Computed values

crystal & symmetry & system & theory & remark & defect formation enthalpy ΔHf [eV] \\
\hline
Cd3ZnSTe3 & Amm2 & neutral Zn vacancy, 32-atom cell, from the pure elements & SOGGA & doubtful: it includes the strain energy of another functional's geometry & 1.6 \\